{"formula": "pristine TiC(100)", "case": "ordered monolayer of the carboxylic acid C5H10O2 (R-COOH → RCOO* + ½ H2, R = butyl)", "xc": "optB88-vdW on rev-vdW-DF2 geometries", "remark": "this kind of calculation missed its lab check", "optimal packing density among 3.57, 4.29 and 5.36 (lowest energy per molecule) [molecules/nm²]": 3.57}
{"formula": "Si(111), with one H on each top Si atom", "case": "ordered monolayer of the alkene C9H10 (Si-H* + R-CH=CH2 → Si-CH2CH2R*, R = benzyl)", "xc": "rev-vdW-DF2", "remark": "this kind of calculation missed its lab check", "optimal packing density among 3.13, 3.91 and 5.21 (lowest energy per molecule) [molecules/nm²]": 3.91}
{"formula": "pristine NiAl(110)", "case": "ordered monolayer of the sulfonic acid C18H38O3S (R-SO3H → RSO3* + ½ H2, R = octadecyl)", "xc": "optB88-vdW on rev-vdW-DF2 geometries", "remark": "this kind of calculation missed its lab check", "surface density that minimises the energy per molecule, of the two values 3.46 and 4.33 [molecules/nm²]": 4.33}
{"formula": "pristine (110) surface of rutile SnO2", "case": "ordered monolayer of C6H6O (R-OH → RO* + H*, R = phenyl, H* on a surface anion)", "xc": "rev-vdW-DF2", "remark": "this kind of calculation missed its lab check; sensitive to the slab's thickness", "optimal packing density among 2.33, 3.11 and 4.66 (lowest energy per molecule) [molecules/nm²]": 2.33}
{"formula": "bare (110)-oriented niobium surface", "case": "ordered monolayer of the thiol C12H26S (R-SH → RS* + ½ H2, R = dodecyl)", "xc": "r2SCAN+rVV10 on rev-vdW-DF2 geometries", "remark": "this kind of calculation missed its lab check", "optimal packing density among 3.72, 4.34 and 5.21 (lowest energy per molecule) [molecules/nm²]": 4.34}
{"formula": "pristine GaN(10-10)", "case": "ordered monolayer of the phosphonic acid C12H11O3P (R-PO(OH)2 → RPO3H* + H*, R = biphenyl-4-yl, H* on a surface anion)", "xc": "r2SCAN+rVV10 on rev-vdW-DF2 geometries", "remark": "this kind of calculation missed its lab check; at one density or more, protons moved, so the layer isn't quite the equation's product", "optimal packing density among 2.43, 3.04 and 4.06 (lowest energy per molecule) [molecules/nm²]": 3.04}
{"formula": "bare (0001)-oriented rhenium surface", "case": "ordered monolayer of the amine C10H6F17N (R-NH2 → RNH2*, R = 1H,1H,2H,2H-perfluorodecyl)", "xc": "optB88-vdW on rev-vdW-DF2 geometries", "remark": "this kind of calculation missed its lab check", "optimal packing density among 2.54, 3.05 and 3.81 (lowest energy per molecule) [molecules/nm²]": 2.54}
{"formula": "pristine ZrN(100)", "case": "ordered monolayer of the amine C18H39N (R-NH2 → RNH2*, R = octadecyl)", "xc": "r2SCAN+rVV10 on rev-vdW-DF2 geometries", "remark": "this kind of calculation missed its lab check", "optimal packing density among 3.18, 3.82 and 4.77 (lowest energy per molecule) [molecules/nm²]": 3.82}
{"formula": "bare Ni(111)", "case": "ordered monolayer of the phosphonic acid C11H25O3P (R-PO(OH)2 → RPO3H* + ½ H2, R = undecyl)", "xc": "rev-vdW-DF2", "remark": "this kind of calculation missed its lab check", "optimal packing density among 3.21, 3.85 and 4.81 (lowest energy per molecule) [molecules/nm²]": 4.81}
{"formula": "uncovered β-Mo2N (001) surface", "case": "ordered monolayer of the amine C4H11N (R-NH2 → RNH2*, R = butyl)", "xc": "rev-vdW-DF2", "remark": "this kind of calculation missed its lab check; r2SCAN+rVV10's magnetism here may be an artefact", "surface density that minimises the energy per molecule, of the two values 3.69 and 5.54 [molecules/nm²]": 3.69}
{"formula": "bare (111)-oriented iridium surface", "case": "ordered monolayer of the phosphonic acid C6H7O3P (R-PO(OH)2 → RPO3H* + ½ H2, R = phenyl)", "xc": "BEEF-vdW on rev-vdW-DF2 geometries", "remark": "this kind of calculation missed its lab check", "optimal packing density among 3.93, 4.49 and 5.24 (lowest energy per molecule) [molecules/nm²]": 3.93}
{"formula": "bare CoSi2(111), ending in a Si-Co-Si trilayer", "case": "ordered monolayer of the thiol C12H26S (R-SH → RS* + ½ H2, R = dodecyl)", "xc": "rev-vdW-DF2", "remark": "this kind of calculation missed its lab check", "optimal packing density among 3.28, 4.1 and 5.47 (lowest energy per molecule) [molecules/nm²]": 3.28}
{"formula": "uncovered β-Ga2O3 (010) surface", "case": "ordered monolayer of the thiol C4H10S (R-SH → RS* + H*, R = butyl, H* on a surface anion)", "xc": "BEEF-vdW on rev-vdW-DF2 geometries", "remark": "this kind of calculation missed its lab check", "optimal packing density among 1.46, 2.91 and 4.37 (lowest energy per molecule) [molecules/nm²]": 1.46}
{"formula": "pristine Cu2O(111)", "case": "ordered monolayer of the carboxylic acid C7HF5O2 (R-COOH → RCOO* + H*, R = pentafluorophenyl, H* on a surface anion)", "xc": "r2SCAN+rVV10 on rev-vdW-DF2 geometries", "remark": "this kind of calculation missed its lab check; a non-stoichiometric surface may be more stable; at one density or more, includes a rearrangement of the surface; at one density or more, protons moved, so the layer isn't quite the equation's product", "surface density that minimises the energy per molecule, of the two values 2.15 and 3.23 [molecules/nm²]": 3.23}
{"formula": "bare anatase TiO2(101) slab", "case": "ordered monolayer of the phosphonic acid C12H24F3O3P (R-PO(OH)2 → RPO3H* + H*, R = 12,12,12-trifluorododecyl, H* on a surface anion)", "xc": "rev-vdW-DF2", "remark": "this kind of calculation missed its lab check; at one density or more, protons moved, so the layer isn't quite the equation's product", "optimal packing density among 2.58, 3.45 and 3.88 (lowest energy per molecule) [molecules/nm²]": 2.58}
{"formula": "pristine AlN(10-10)", "case": "ordered monolayer of the sulfonic acid C10H5F17O3S (R-SO3H → RSO3* + H*, R = 1H,1H,2H,2H-perfluorodecyl, H* on a surface anion)", "xc": "rev-vdW-DF2", "remark": "this kind of calculation missed its lab check", "optimal packing density among 2.16, 2.59 and 3.24 (lowest energy per molecule) [molecules/nm²]": 3.24}
{"formula": "hydroxylated α-Al2O3(0001) surface with 15.3 bridging OH groups per nm²", "case": "ordered monolayer of the aminosilane C10H16F9NSi (O-H* + R-SiMe2(NMe2) → O-SiMe2R* + HNMe2, R = 1H,1H,2H,2H-perfluorohexyl)", "xc": "r2SCAN+rVV10 on rev-vdW-DF2 geometries", "remark": "this kind of calculation missed its lab check", "optimal packing density among 2.04, 2.56 and 3.41 (lowest energy per molecule) [molecules/nm²]": 2.04}
{"formula": "bare wurtzite ZnO(10-10)", "case": "ordered monolayer of the thiol C6HF5S (R-SH → RS* + H*, R = pentafluorophenyl, H* on a surface anion)", "xc": "optB88-vdW on rev-vdW-DF2 geometries", "remark": "this kind of calculation missed its lab check", "optimal packing density among 2.39, 2.98 and 3.98 (lowest energy per molecule) [molecules/nm²]": 2.98}
{"formula": "bare RuAl(110)", "case": "ordered monolayer of the sulfonic acid C4H10O3S (R-SO3H → RSO3* + ½ H2, R = butyl)", "xc": "BEEF-vdW on rev-vdW-DF2 geometries", "remark": "this kind of calculation missed its lab check; r2SCAN+rVV10's magnetism here may be an artefact", "surface density that minimises the energy per molecule, of the two values 3.19 and 3.99 [molecules/nm²]": 3.99}
{"formula": "bare WC(0001), ending in W", "case": "ordered monolayer of the phosphonic acid C4H11O3P (R-PO(OH)2 → RPO3H* + ½ H2, R = butyl)", "xc": "optB88-vdW on rev-vdW-DF2 geometries", "remark": "this kind of calculation missed its lab check", "optimal packing density among 3.42, 3.9 and 4.55 (lowest energy per molecule) [molecules/nm²]": 4.55}
{"formula": "bare Au(111)", "case": "ordered monolayer of the carboxylic acid C11H5F17O2 (R-COOH → RCOO* + ½ H2, R = 1H,1H,2H,2H-perfluorodecyl)", "xc": "r2SCAN+rVV10 on rev-vdW-DF2 geometries", "remark": "this kind of calculation missed its lab check; without the herringbone reconstruction", "optimal packing density among 2.29, 2.75 and 3.43 (lowest energy per molecule) [molecules/nm²]": 3.43}
{"formula": "bare (111)-oriented rhodium surface", "case": "ordered monolayer of the alcohol C12H26O (R-OH → RO* + ½ H2, R = dodecyl)", "xc": "BEEF-vdW on rev-vdW-DF2 geometries", "remark": "this kind of calculation missed its lab check", "optimal packing density among 4.02, 4.6 and 5.36 (lowest energy per molecule) [molecules/nm²]": 5.36}
{"formula": "pristine (110) surface of rutile GeO2", "case": "ordered monolayer of the alcohol C4H10O (R-OH → RO* + H*, R = butyl, H* on a surface anion)", "xc": "optB88-vdW on rev-vdW-DF2 geometries", "remark": "this kind of calculation missed its lab check; sensitive to the slab's thickness; at one density or more, protons moved, so the layer isn't quite the equation's product", "optimal packing density among 2.8, 3.74 and 4.2 (lowest energy per molecule) [molecules/nm²]": 2.80}
{"formula": "bare (0001)-oriented ruthenium surface", "case": "ordered monolayer of the carboxylic acid C12H22O2 (R-COOH → RCOO* + ½ H2, R = undec-10-enyl)", "xc": "rev-vdW-DF2", "remark": "this kind of calculation missed its lab check", "optimal packing density among 3.97, 4.54 and 5.29 (lowest energy per molecule) [molecules/nm²]": 4.54}